First-principles data

r2SCAN+rVV10 gives H₂O(ads) on a-HfO₂, OH site density 6.7 /nm² (adsorbed without dissociation, 0.84/nm²) (remark: one small patch, and a learned potential made the glass) a shortest bond from adsorbate O to surface Hf of 2.33 Å, a shortest hydrogen bond (O-H···O, from the adsorbate's H to the acceptor) of 1.71 Å and a largest change in O-H bond length on adsorption of 0.036 Å.